Computed values

formula, space group, method, d(log moment)/d(log volume), bulk modulus B [GPa]
tetragonal ZrNbV2Ge2, P4mm, DFT-r2SCAN, 7.88, 156